Relaxed structures from a DFT study of these cases:
- an O vacancy with added H near the interface of amorphous Al2O3 on SnO(001)
- an O vacancy near the interface of amorphous Al2O3 on SnO(001)

They can include metastable forms and reference structures, such as a clean host or a free molecule. Learned potentials proposed many of the starting structures, and made any amorphous part.

A periodic cell (Al50HO122Sn48, charge +3), relaxed in r2SCAN+rVV10:
221
Lattice="10.7281 0 0 0 10.7281 0 0 0 28.4067" pbc="T T T"
Sn 7.103 2.141 1.568
Sn 1.778 2.222 1.642
Sn 4.519 4.842 1.594
Sn 9.973 4.901 1.564
Sn 7.105 7.55 1.56
Sn 9.681 10.26 1.581
Sn 1.777 7.638 1.843
Sn 4.242 10.201 1.815
O 8.581 3.519 2.614
O 5.646 0.789 2.743
O 0.306 0.91 2.701
O 8.576 6.206 2.672
O 8.329 0.855 2.847
O 5.897 3.465 2.811
O 3.213 3.561 2.843
O 5.888 6.157 2.781
O 3.2 6.252 2.754
O 5.655 8.834 2.754
O 8.344 8.887 2.801
O 0.285 8.973 2.808
O 2.967 0.89 2.948
O 0.528 3.589 2.87
O 0.533 6.284 2.875
O 2.966 8.906 3.115
Sn 7.262 4.834 3.84
Sn 9.783 2.224 3.879
Sn 9.743 7.565 3.914
Sn 7.023 10.214 3.917
Sn 4.474 2.207 3.963
Sn 1.867 4.887 3.968
Sn 4.502 7.481 3.984
Sn 1.562 10.328 4.021
Sn 7.168 2.105 6.421
Sn 1.811 2.209 6.38
Sn 9.945 4.814 6.389
Sn 4.595 4.867 6.423
Sn 7.146 7.488 6.405
Sn 1.788 7.569 6.439
Sn 4.359 10.228 6.392
Sn 9.695 10.164 6.437
O 0.358 0.833 7.439
O 5.722 0.796 7.525
O 8.594 6.112 7.517
O 5.698 8.851 7.475
O 3.034 0.881 7.606
O 8.625 3.431 7.56
O 0.567 3.513 7.645
O 5.934 3.476 7.62
O 3.245 3.564 7.566
O 0.548 6.193 7.608
O 3.224 6.247 7.554
O 0.328 8.88 7.626
O 8.409 0.757 7.703
O 5.913 6.176 7.665
O 8.371 8.774 7.692
O 3.018 8.928 7.694
Sn 9.879 2.12 8.674
Sn 4.491 2.164 8.709
Sn 7.282 4.794 8.697
Sn 1.916 4.874 8.677
Sn 9.814 7.458 8.712
Sn 4.488 7.572 8.715
Sn 7.001 10.15 8.73
Sn 1.667 10.271 8.677
Sn 1.6 1.855 11.018
Sn 4.554 5.082 10.985
Sn 10.281 4.765 11.132
Sn 9.717 10.087 11.166
Sn 7.171 1.719 11.348
Sn 7.311 7.085 11.398
Sn 1.824 7.78 11.595
O 0.184 0.788 12.116
O 3.635 3.572 12.199
O 6.187 5.486 12.28
O 3.44 6.278 12.339
O 8.162 0.136 12.414
Sn 4.09 0.206 12.416
O 0.676 3.391 12.42
O 8.84 5.792 12.389
O 0.778 6.063 12.401
O 10.615 8.637 12.373
H 4.315 2.927 12.52
O 8.434 3.03 12.511
O 5.603 1.569 12.675
O 5.308 9.28 12.926
O 7.908 8.054 13.206
Sn 2.174 4.709 13.422
O 2.557 8.535 13.473
Sn 10.039 2.034 13.587
Sn 7.491 4.552 13.638
Sn 9.819 7.236 13.553
Sn 4.377 7.566 13.891
Sn 7.109 9.855 13.94
O 3.397 0.562 14.397
Sn 1.774 9.962 14.812
O 10.596 4.498 15.577
Sn 4.297 2.136 15.651
Al 10.537 6.486 15.979
O 1.707 6.136 16.204
O 3.059 8.815 16.343
Al 1.418 4.41 16.491
O 0.048 8.086 16.674
O 2.602 3.185 16.774
O 8.977 5.889 16.896
Al 9.582 4.231 17.024
O 3.543 0.81 17.205
Al 2.476 7.38 17.181
O 0.52 1.453 17.289
O 8.85 10.598 17.315
O 8.634 2.824 17.486
Al 3.872 9.851 17.524
O 5.68 3.693 17.726
Al 9.801 9.095 17.655
Al 2.128 1.78 17.762
Al 9.652 1.347 17.867
O 5.577 9.32 17.93
O 0.336 4.52 18.018
O 8.199 8.361 17.989
O 3.979 6.943 18.246
Al 7.299 10.058 18.16
Al 7.011 2.753 18.349
Al 8.255 6.647 18.316
O 6.549 6.396 18.641
O 6.653 1.052 18.653
O 1.598 7.037 18.701
Al 5.461 7.773 18.85
O 2.807 9.553 18.923
Al 5.8 4.823 19.054
O 10.597 9.3 19.25
Al 0.422 5.765 19.356
O 9.499 1.148 19.585
O 2.272 1.744 19.567
O 9.368 6.033 19.551
Al 3.146 6.135 19.662
O 7.156 3.903 19.756
Al 1.422 8.474 19.917
O 7.62 9.977 19.953
Al 2.866 0.108 20.141
O 1.893 4.878 20.077
O 4.541 5.165 20.262
Al 6.39 0.628 20.452
Al 9.44 9.935 20.485
O 5.628 8.229 20.587
O 4.502 0.45 20.669
Al 2.077 3.183 20.704
O 0.458 7.115 20.797
O 2.95 7.355 20.943
Al 9.94 1.89 21.072
O 1.789 9.817 21.151
O 6.226 2.175 21.343
Al 9.326 6.532 21.345
O 8.851 8.316 21.309
O 0.577 2.891 21.484
Al 7.144 8.861 21.506
O 3.579 3.087 21.636
Al 7.236 3.748 21.584
O 10.007 0.265 21.823
O 8.828 3.025 21.824
O 7.766 5.664 21.842
Al 4.423 7.829 21.872
Al 4.622 1.714 21.96
Al 1.349 6.289 22.132
O 6.779 10.544 22.077
Al 4.271 4.738 22.161
O 10.484 5.421 22.332
O 4.897 6.36 22.647
O 2.557 5.153 22.825
Al 2.021 9.3 22.82
O 5.931 4.19 22.935
O 3.794 9.103 22.93
Al 10.046 3.764 22.966
O 6.749 8.096 23.042
Al 6.631 6.199 23.111
O 1.411 7.683 23.263
O 4.311 0.986 23.514
Al 10.429 0.437 23.568
Al 7.3 0.478 23.601
O 1.303 10.491 23.834
O 10.458 2.174 23.864
O 7.196 2.148 24.077
O 8.856 10.539 24.089
O 9.005 4.263 24.331
Al 4.587 9.84 24.356
O 3.916 3.546 24.576
Al 2.577 4.698 24.59
Al 5.769 3.218 24.657
O 7.054 6.486 24.804
O 6.324 10.265 24.791
Al 6.83 8.298 24.878
Al 1.357 7.302 24.992
Al 3.645 1.699 25.072
O 0.966 4.187 25.097
O 5.036 8.263 25.217
Al 8.281 2.842 25.433
O 2.809 6.294 25.397
Al 0.409 2.432 25.534
O 10.566 6.592 25.468
O 3.52 10.505 25.605
O 2.01 1.728 25.677
Al 9.972 4.905 25.694
O 1.349 8.793 25.81
Al 1.602 10.615 25.809
O 10.595 0.466 25.878
O 5.205 1.91 25.861
O 6.879 3.895 25.876
Al 8.999 10.456 25.887
O 8.358 8.725 25.987
Al 6.964 5.58 26.326
Al 4.225 7.096 26.304
Al 6.232 0.617 26.404
O 7.937 1.069 26.368
O 9.775 3.191 26.421
Al 9.477 7.428 26.672
O 8.662 5.842 26.842
O 5.461 6.111 26.972
O 3.338 8.146 27.425
Al 3.792 9.901 27.399
O 5.464 10.347 27.544
Al 1.494 8.601 27.627
O 2.03 10.326 27.653
O 10.552 8.076 27.862

A periodic cell (Al50HO122Sn48, charge +2, net moment 1 μB), relaxed in r2SCAN+rVV10:
221
Lattice="10.7281 0 0 0 10.7281 0 0 0 28.4067" pbc="T T T"
Sn 7.045 2.08 1.609
Sn 4.504 4.757 1.618
Sn 9.939 4.834 1.595
Sn 7.125 7.488 1.596
Sn 9.655 10.205 1.616
Sn 1.712 2.143 1.666
Sn 1.791 7.559 1.836
Sn 4.232 10.12 1.836
O 8.521 3.463 2.631
O 8.585 6.153 2.723
O 5.597 0.718 2.786
O 0.25 0.843 2.762
O 3.154 3.468 2.833
O 5.898 6.081 2.773
O 3.21 6.164 2.769
O 5.667 8.761 2.768
O 8.358 8.833 2.846
O 0.303 8.902 2.788
O 2.914 0.793 2.935
O 8.276 0.799 2.868
O 5.837 3.394 2.865
O 0.466 3.523 2.898
O 0.546 6.213 2.869
O 2.982 8.817 3.122
Sn 9.724 2.167 3.921
Sn 7.234 4.771 3.88
Sn 9.77 7.506 3.945
Sn 4.407 2.124 3.993
Sn 1.841 4.809 3.986
Sn 4.508 7.399 4.003
Sn 7.003 10.147 3.96
Sn 1.547 10.236 4.043
Sn 1.72 2.094 6.427
Sn 9.936 4.757 6.44
Sn 7.083 2.038 6.457
Sn 4.582 4.755 6.46
Sn 1.835 7.449 6.491
Sn 7.19 7.428 6.47
Sn 4.332 10.086 6.459
Sn 9.66 10.089 6.479
O 0.263 0.744 7.525
O 3.171 3.423 7.54
O 8.555 3.381 7.529
O 5.726 8.748 7.539
O 2.943 0.739 7.612
O 5.632 0.707 7.561
O 0.6 6.088 7.638
O 3.273 6.108 7.603
O 5.957 6.066 7.647
O 8.634 6.074 7.583
O 0.362 8.791 7.587
O 8.319 0.711 7.689
O 0.485 3.416 7.69
O 5.86 3.377 7.699
O 8.403 8.742 7.759
O 3.049 8.788 7.778
Sn 4.4 2.06 8.724
Sn 9.784 2.062 8.714
Sn 1.899 4.744 8.743
Sn 7.28 4.726 8.747
Sn 1.633 10.137 8.722
Sn 4.535 7.417 8.784
Sn 9.866 7.404 8.788
Sn 6.989 10.087 8.799
Sn 1.399 1.71 10.974
Sn 4.661 4.79 11.139
Sn 10.168 4.669 11.233
Sn 7.188 7.259 11.44
Sn 9.573 9.893 11.376
Sn 7.266 2.002 11.452
Sn 2.044 7.617 11.541
O 0.034 0.711 12.178
Sn 3.969 1.137 12.283
O 0.301 8.603 12.314
O 0.797 3.26 12.428
O 8.809 3.264 12.403
O 6.226 5.54 12.368
O 0.848 5.945 12.433
O 3.497 6.01 12.41
O 8.859 5.976 12.356
O 8.016 0.397 12.514
O 3.841 3.316 12.472
O 5.864 8.354 12.726
O 8.5 8.567 12.897
H 5.453 3.096 13.127
O 6.39 2.818 13.242
O 2.923 8.491 13.323
Sn 2.238 4.506 13.434
Sn 10.071 7.238 13.443
Sn 10.091 2.038 13.638
Sn 7.569 4.604 13.716
Sn 7.028 9.778 13.802
Sn 4.534 7.229 13.904
O 3.358 0.849 14.312
Sn 1.97 9.906 14.545
O 10.607 4.552 15.541
Sn 4.3 2.27 15.708
Al 10.554 6.563 15.929
O 1.721 6.199 16.174
O 3.118 8.856 16.318
Al 1.444 4.466 16.414
O 0.045 8.151 16.654
O 2.613 3.257 16.833
O 9.001 5.964 16.874
Al 9.595 4.301 16.977
Al 2.529 7.421 17.136
O 3.545 0.865 17.211
O 0.523 1.477 17.275
O 8.84 10.667 17.288
O 8.648 2.896 17.476
Al 3.878 9.906 17.498
Al 9.808 9.167 17.617
O 5.696 3.767 17.725
Al 9.653 1.412 17.84
Al 2.121 1.821 17.753
O 5.589 9.386 17.929
O 0.351 4.575 17.979
O 8.208 8.431 17.978
Al 7.304 10.121 18.145
O 4.015 6.984 18.239
Al 7.028 2.821 18.334
Al 8.282 6.715 18.289
O 6.666 1.12 18.647
O 6.581 6.46 18.643
O 1.634 7.091 18.67
Al 5.485 7.834 18.834
O 2.823 9.597 18.91
Al 5.823 4.892 19.05
O 10.605 9.367 19.219
Al 0.441 5.818 19.302
O 9.388 6.09 19.528
O 9.505 1.201 19.564
O 2.271 1.787 19.564
Al 3.161 6.186 19.639
O 7.169 3.959 19.754
Al 1.425 8.536 19.869
O 7.628 10.037 19.94
Al 2.881 0.156 20.12
O 1.902 4.935 20.065
O 4.557 5.218 20.256
Al 6.402 0.685 20.439
Al 9.451 9.995 20.454
O 5.642 8.281 20.578
O 4.515 0.502 20.658
Al 2.09 3.236 20.684
O 0.475 7.178 20.762
O 2.964 7.38 20.947
Al 9.955 1.945 21.046
O 1.804 9.861 21.129
O 6.239 2.227 21.339
Al 9.357 6.588 21.316
O 8.868 8.373 21.285
O 0.59 2.945 21.471
Al 7.161 8.915 21.488
O 3.591 3.138 21.621
Al 7.254 3.799 21.572
O 10.023 0.319 21.799
O 8.845 3.074 21.81
O 7.794 5.716 21.83
Al 4.633 1.764 21.948
Al 4.437 7.873 21.858
Al 4.292 4.793 22.139
Al 1.387 6.346 22.083
O 6.791 10.595 22.066
O 10.516 5.477 22.306
O 4.925 6.411 22.639
O 2.582 5.203 22.808
Al 2.037 9.346 22.795
Al 10.075 3.817 22.937
O 5.95 4.24 22.924
O 3.811 9.149 22.917
O 6.782 8.148 23.03
Al 6.66 6.254 23.096
O 1.429 7.729 23.237
Al 10.449 0.487 23.54
O 4.326 1.033 23.503
Al 7.319 0.525 23.587
O 10.482 2.221 23.847
O 1.319 10.534 23.817
O 7.216 2.195 24.061
O 8.879 10.591 24.074
O 9.032 4.31 24.306
Al 4.605 9.885 24.344
Al 5.788 3.266 24.64
O 3.934 3.589 24.566
Al 2.597 4.745 24.567
O 7.079 6.536 24.791
O 6.344 10.313 24.779
Al 6.854 8.348 24.863
Al 1.376 7.347 24.963
Al 3.665 1.743 25.063
O 0.99 4.231 25.084
O 5.059 8.308 25.201
Al 8.304 2.89 25.41
O 2.828 6.34 25.374
O 10.587 6.637 25.444
Al 0.431 2.475 25.519
O 3.541 10.548 25.597
O 2.03 1.77 25.668
Al 9.995 4.95 25.671
O 5.228 1.957 25.847
O 1.371 8.833 25.792
Al 1.623 10.654 25.801
O 10.618 0.511 25.874
O 6.903 3.943 25.855
Al 9.022 10.505 25.872
O 8.385 8.773 25.972
Al 6.987 5.626 26.311
Al 4.245 7.136 26.281
Al 6.253 0.664 26.396
O 7.957 1.116 26.351
O 9.795 3.236 26.399
Al 9.502 7.47 26.655
O 8.687 5.884 26.82
O 5.477 6.147 26.949
O 3.359 8.181 27.404
Al 3.815 9.936 27.4
O 5.482 10.395 27.533
Al 1.521 8.627 27.61
O 2.05 10.355 27.645
O 10.583 8.105 27.844

A periodic cell (Al50HO122Sn48, charge +2, net moment 1 μB), relaxed in r2SCAN+rVV10:
221
Lattice="10.7281 0 0 0 10.7281 0 0 0 28.4067" pbc="T T T"
Sn 7.125 2.113 1.677
Sn 1.787 2.161 1.736
Sn 4.503 4.789 1.688
Sn 9.93 4.866 1.667
Sn 7.133 7.514 1.665
Sn 9.749 10.238 1.687
Sn 1.797 7.579 1.885
Sn 4.317 10.144 1.867
O 5.71 0.743 2.84
O 8.553 3.501 2.759
O 5.871 6.114 2.846
O 8.556 6.185 2.808
O 8.39 0.835 2.932
O 0.362 0.864 2.858
O 5.87 3.428 2.898
O 0.5 3.547 2.926
O 3.188 3.489 2.931
O 0.517 6.239 2.929
O 3.184 6.178 2.857
O 5.724 8.792 2.87
O 0.357 8.925 2.89
O 8.412 8.869 2.874
O 3.028 0.814 3
O 3.035 8.835 3.141
Sn 9.803 2.194 4
Sn 7.226 4.807 3.959
Sn 9.782 7.537 4.012
Sn 7.088 10.181 4.018
Sn 4.48 2.144 4.055
Sn 1.842 4.832 4.052
Sn 4.51 7.436 4.073
Sn 1.65 10.253 4.114
Sn 1.836 2.114 6.51
Sn 7.195 2.1 6.504
Sn 4.549 4.791 6.516
Sn 9.909 4.794 6.506
Sn 1.81 7.479 6.522
Sn 7.173 7.47 6.524
Sn 4.461 10.143 6.514
Sn 9.812 10.143 6.524
O 0.448 0.77 7.62
O 5.82 0.755 7.623
O 8.582 3.435 7.644
O 3.194 6.135 7.647
O 8.556 6.122 7.641
O 3.137 0.767 7.676
O 8.492 0.76 7.7
O 5.903 3.443 7.671
O 0.527 3.454 7.668
O 3.213 3.453 7.653
O 0.519 6.128 7.684
O 5.877 6.125 7.695
O 0.424 8.811 7.661
O 3.118 8.809 7.697
O 5.796 8.809 7.656
O 8.472 8.802 7.714
Sn 4.527 2.103 8.805
Sn 9.884 2.101 8.786
Sn 1.869 4.792 8.8
Sn 7.234 4.781 8.813
Sn 4.495 7.46 8.832
Sn 9.856 7.454 8.829
Sn 7.138 10.147 8.82
Sn 1.781 10.151 8.807
Sn 1.863 2.09 11.146
Sn 9.955 4.628 11.234
Sn 4.598 4.729 11.301
Sn 10.131 10.171 11.279
Sn 7.362 1.786 11.398
Sn 6.944 7.619 11.449
Sn 1.913 7.529 11.57
O 3.222 3.322 12.229
H 6.032 3.599 12.237
O 0.724 0.728 12.32
O 0.55 3.342 12.339
Sn 4.312 10.565 12.292
O 8.627 3.177 12.445
O 8.66 5.86 12.38
O 0.653 5.978 12.425
O 0.175 8.601 12.39
O 3.335 6.003 12.525
O 5.954 6.122 12.532
O 8.741 0.458 12.562
O 6.132 0.788 12.76
O 5.563 8.872 12.759
O 8.194 8.448 12.898
O 2.843 8.537 13.229
Sn 2.006 4.559 13.434
Sn 9.808 7.235 13.431
Sn 7.285 4.622 13.522
Sn 10.098 1.921 13.604
Sn 4.534 7.276 13.896
Sn 7.271 10.09 13.894
O 3.587 0.362 14.254
Sn 1.864 9.854 14.554
Sn 4.218 2.065 15.418
O 10.498 4.564 15.511
Al 10.46 6.529 15.898
O 1.648 6.178 16.132
Al 1.386 4.429 16.305
O 3.055 8.791 16.298
O 10.686 8.107 16.628
O 2.546 3.201 16.685
O 8.909 5.926 16.861
Al 9.543 4.281 16.976
O 3.507 0.822 17.086
Al 2.497 7.356 17.106
O 0.5 1.421 17.276
O 8.798 10.647 17.276
Al 3.829 9.868 17.434
O 8.613 2.863 17.458
Al 9.754 9.145 17.592
Al 2.114 1.807 17.672
O 5.676 3.763 17.69
Al 9.624 1.384 17.82
O 0.318 4.551 17.937
O 5.541 9.364 17.897
O 8.156 8.414 17.971
Al 7.255 10.104 18.117
O 3.984 6.944 18.22
Al 6.984 2.8 18.301
Al 8.236 6.697 18.281
O 6.62 1.102 18.627
O 6.542 6.446 18.649
O 1.603 7.073 18.646
Al 5.445 7.818 18.811
O 2.794 9.589 18.872
Al 5.79 4.87 19.022
O 10.566 9.351 19.189
Al 0.414 5.792 19.259
O 9.46 1.175 19.545
O 2.283 1.782 19.497
O 9.365 6.073 19.504
Al 3.132 6.162 19.621
O 7.136 3.936 19.733
Al 1.383 8.53 19.826
O 7.585 10.021 19.919
O 1.871 4.915 20.037
Al 2.861 0.147 20.076
O 4.527 5.191 20.242
Al 6.372 0.671 20.416
Al 9.413 9.988 20.42
O 4.488 0.485 20.643
Al 2.073 3.211 20.634
O 5.606 8.269 20.559
O 0.448 7.172 20.739
O 2.935 7.346 20.939
Al 9.928 1.93 21.013
O 1.785 9.851 21.094
O 6.215 2.209 21.329
Al 9.343 6.58 21.289
O 8.839 8.362 21.258
O 0.574 2.915 21.427
Al 7.232 3.784 21.545
Al 7.131 8.9 21.462
O 3.558 3.119 21.605
O 9.998 0.305 21.771
O 8.825 3.059 21.791
O 7.78 5.702 21.813
Al 4.409 7.851 21.838
Al 4.604 1.748 21.926
Al 4.269 4.777 22.115
Al 1.375 6.339 22.051
O 6.768 10.58 22.05
O 10.505 5.462 22.282
O 4.909 6.395 22.623
O 2.564 5.195 22.794
Al 2.015 9.335 22.762
Al 10.056 3.806 22.909
O 5.932 4.224 22.907
O 3.789 9.132 22.898
O 6.764 8.137 23.013
Al 6.645 6.243 23.075
O 1.409 7.721 23.217
Al 10.435 0.481 23.499
O 4.309 1.017 23.487
Al 7.306 0.516 23.562
O 10.479 2.213 23.826
O 1.297 10.517 23.797
O 7.206 2.183 24.05
O 8.87 10.592 24.057
O 9.025 4.299 24.29
Al 4.591 9.877 24.313
Al 2.584 4.739 24.549
Al 5.777 3.259 24.617
O 3.919 3.579 24.553
O 7.064 6.526 24.773
Al 6.842 8.338 24.843
O 6.333 10.303 24.761
Al 1.367 7.342 24.942
Al 3.652 1.739 25.042
O 0.983 4.221 25.084
O 5.046 8.305 25.195
Al 8.291 2.885 25.393
O 2.819 6.335 25.36
O 10.581 6.629 25.433
Al 0.419 2.464 25.501
O 3.526 10.532 25.574
O 2.019 1.755 25.651
Al 9.99 4.939 25.652
O 5.215 1.947 25.827
O 6.889 3.935 25.838
O 1.361 8.824 25.785
Al 1.608 10.646 25.779
O 10.608 0.503 25.879
Al 9.012 10.501 25.85
O 8.381 8.765 25.961
O 7.943 1.103 26.346
Al 6.978 5.619 26.294
Al 4.236 7.124 26.27
Al 6.239 0.652 26.37
O 9.782 3.227 26.384
Al 9.501 7.462 26.644
O 8.678 5.879 26.809
O 5.473 6.144 26.945
O 3.349 8.166 27.406
Al 3.807 9.921 27.354
O 5.462 10.401 27.524
Al 1.514 8.622 27.597
O 2.057 10.345 27.641
O 10.586 8.081 27.846

A periodic cell (Al50HO122Sn48, charge +1), relaxed in r2SCAN+rVV10:
221
Lattice="10.7281 0 0 0 10.7281 0 0 0 28.4067" pbc="T T T"
Sn 9.924 4.787 1.648
Sn 7.139 7.474 1.644
Sn 1.694 2.087 1.72
Sn 7.035 2.07 1.667
Sn 4.495 4.724 1.668
Sn 9.665 10.175 1.672
Sn 1.804 7.498 1.866
Sn 4.249 10.098 1.888
O 8.499 3.443 2.697
O 5.599 0.711 2.835
O 0.248 0.78 2.842
O 3.212 6.11 2.83
O 5.899 6.073 2.797
O 8.585 6.133 2.759
O 0.326 8.837 2.806
O 5.689 8.753 2.812
O 8.275 0.779 2.896
O 3.133 3.412 2.851
O 5.815 3.389 2.916
O 0.442 3.461 2.938
O 0.551 6.149 2.894
O 8.379 8.816 2.894
O 2.912 0.735 2.976
O 3.011 8.767 3.128
Sn 7.22 4.763 3.937
Sn 4.392 2.096 4.049
Sn 9.712 2.127 3.989
Sn 1.83 4.749 4.035
Sn 4.516 7.371 4.05
Sn 9.784 7.467 3.989
Sn 7.017 10.13 4.016
Sn 1.562 10.167 4.096
Sn 1.7 1.974 6.527
Sn 7.076 2.048 6.507
Sn 4.546 4.696 6.519
Sn 9.916 4.684 6.516
Sn 1.816 7.342 6.526
Sn 7.178 7.422 6.523
Sn 4.334 10.043 6.527
Sn 9.699 10.04 6.522
O 5.644 0.701 7.61
O 3.149 3.316 7.564
O 8.515 3.372 7.611
O 8.599 6.054 7.62
O 0.369 8.668 7.577
O 5.738 8.745 7.614
O 0.286 0.62 7.663
O 2.96 0.634 7.72
O 8.33 0.694 7.663
O 0.454 3.3 7.729
O 0.566 5.987 7.702
O 3.243 6.007 7.671
O 5.926 6.065 7.678
O 3.062 8.677 7.746
O 5.836 3.385 7.752
O 8.425 8.735 7.777
Sn 4.387 2.005 8.793
Sn 9.747 1.986 8.811
Sn 1.881 4.641 8.816
Sn 7.24 4.725 8.797
Sn 4.506 7.36 8.827
Sn 9.865 7.355 8.813
Sn 1.652 10.001 8.821
Sn 7.016 10.104 8.817
Sn 1.841 1.825 11.331
Sn 7.056 2.065 11.31
Sn 4.645 4.513 11.303
Sn 10.034 4.457 11.29
Sn 1.949 7.131 11.337
Sn 7.134 7.496 11.315
Sn 9.61 9.968 11.329
Sn 4.265 10.012 11.4
O 3.213 3.209 12.237
O 8.651 5.888 12.297
O 0.385 8.45 12.3
O 8.656 3.186 12.383
O 0.145 0.438 12.493
O 2.829 0.397 12.534
O 8.169 0.54 12.465
O 0.665 5.764 12.538
O 5.967 6.22 12.473
O 5.785 8.889 12.494
O 5.546 0.85 12.57
O 0.569 3.09 12.607
O 3.328 5.828 12.576
O 3.11 8.487 12.573
O 8.455 8.595 12.753
H 4.831 1.411 12.916
Sn 9.885 7.159 13.344
Sn 7.148 4.584 13.404
Sn 2.069 4.357 13.517
Sn 1.582 9.86 13.623
Sn 9.777 1.857 13.66
Sn 4.538 7.287 13.705
Sn 6.996 10.089 13.743
O 10.534 4.535 15.558
Al 10.437 6.518 15.813
O 1.56 6.267 16.029
Sn 4.55 2.797 16.198
Al 1.453 4.515 16.341
O 3.147 8.817 16.469
O 0.126 8.173 16.677
O 9.007 6.013 16.892
Al 1.91 7.74 16.901
Al 9.624 4.351 17.045
O 2.711 3.466 17.061
O 8.912 0.024 17.313
O 3.634 0.984 17.274
O 0.577 1.663 17.299
Al 3.896 9.949 17.504
O 8.651 2.981 17.579
Al 9.884 9.261 17.629
Al 2.185 1.915 17.815
O 5.641 3.789 17.76
Al 9.705 1.506 17.864
O 0.404 4.662 17.973
O 8.317 8.507 17.962
O 5.643 9.425 17.983
Al 7.357 10.176 18.16
Al 8.406 6.801 18.333
Al 7.052 2.912 18.451
O 4.408 6.608 18.458
O 1.785 7.144 18.63
O 6.706 1.197 18.687
O 6.777 6.557 18.788
Al 5.582 7.865 18.894
Al 5.708 5.127 19.044
O 2.897 9.674 18.974
O 10.707 9.414 19.217
Al 0.548 5.884 19.296
O 9.498 6.134 19.546
O 9.589 1.247 19.584
O 2.315 1.847 19.628
Al 3.249 6.174 19.686
O 7.076 4.096 19.758
Al 1.573 8.573 19.897
O 7.699 10.094 19.953
O 1.939 4.979 20.12
Al 2.943 0.222 20.175
O 4.57 5.132 20.434
Al 6.454 0.724 20.477
Al 9.535 10.038 20.459
O 5.716 8.342 20.643
O 4.579 0.547 20.711
Al 2.136 3.286 20.763
O 0.577 7.23 20.755
O 3.045 7.436 20.946
Al 9.992 1.995 21.076
O 1.866 9.912 21.175
Al 9.417 6.628 21.327
O 8.944 8.416 21.283
O 6.288 2.28 21.36
O 0.616 3.004 21.524
Al 7.237 8.959 21.524
Al 7.266 3.884 21.567
O 10.069 0.367 21.822
O 3.592 3.129 21.754
O 8.87 3.149 21.79
O 7.846 5.773 21.854
Al 4.499 7.908 21.897
Al 4.694 1.8 22.002
Al 1.44 6.385 22.101
O 6.871 10.642 22.095
Al 4.339 4.811 22.232
O 10.563 5.538 22.324
O 4.978 6.458 22.711
Al 2.099 9.389 22.835
Al 10.11 3.867 22.943
O 2.621 5.25 22.857
O 6.014 4.28 22.978
O 3.871 9.184 22.962
Al 6.723 6.304 23.136
O 6.878 8.194 23.073
O 1.486 7.769 23.257
Al 10.504 0.526 23.564
Al 7.381 0.555 23.63
O 4.409 1.057 23.557
O 1.373 10.578 23.849
O 10.509 2.261 23.875
O 7.277 2.227 24.093
O 8.943 10.62 24.11
O 9.089 4.356 24.325
Al 4.665 9.921 24.393
O 3.996 3.635 24.602
Al 2.647 4.782 24.614
Al 5.854 3.305 24.678
O 7.143 6.576 24.831
O 6.408 10.347 24.82
Al 6.92 8.388 24.905
Al 1.432 7.385 24.985
Al 3.73 1.775 25.106
O 1.045 4.263 25.125
O 5.123 8.342 25.237
Al 8.367 2.925 25.431
O 2.881 6.379 25.409
Al 0.483 2.507 25.545
O 10.642 6.674 25.459
O 3.6 10.588 25.643
O 2.088 1.809 25.691
Al 10.051 4.986 25.697
O 1.436 8.869 25.816
Al 1.685 10.69 25.843
O 10.68 0.553 25.91
O 5.291 2 25.889
O 6.973 3.977 25.888
Al 9.087 10.54 25.911
O 8.447 8.809 26.008
Al 7.047 5.659 26.348
Al 4.304 7.17 26.315
Al 6.315 0.706 26.442
O 8.02 1.151 26.381
O 9.848 3.273 26.421
Al 9.561 7.503 26.681
O 8.751 5.917 26.846
O 5.528 6.168 26.971
O 3.418 8.213 27.437
Al 3.874 9.97 27.468
Al 1.584 8.649 27.641
O 5.544 10.425 27.565
O 2.102 10.38 27.68
O 10.646 8.135 27.86
